DFT results

## LaNiPdCu (space group Pmma)
r²SCAN+rVV10 results
magnetic moment: 0.00 μB per atom

## Ba$_{2}$OsC$_{2}$ (space group I4/mmm)
DFT (r2SCAN) results
remark: the magnetic order is undecided
magnetic moment: 0.40 μB per atom

## LuCuO3 (space group P212121)
r²SCAN+U results
magnetic moment: 0.00 μB per atom

## ScAs$_{3}$Se$_{6}$ (space group C2/c)
r²SCAN+rVV10 results
magnetic moment: 0.00 μB per atom

## Bi$_{2}$FeCrO$_{6}$ (space group R3)
r²SCAN+U results
magnetic moment: 0.20 μB per atom

## W$_{4}$Zn$_{3}$ (space group P2$_{1}$/m)
DFT (r2SCAN) results
magnetic moment: 0.00 μB per atom

## MgPdBi2 (space group Pmn21)
r²SCAN+rVV10 results
magnetic moment: 0.00 μB per atom

## Cu$_{7}$O$_{6}$ (space group P2/m)
DFT (r2SCAN) results
magnetic moment: 0.00 μB per atom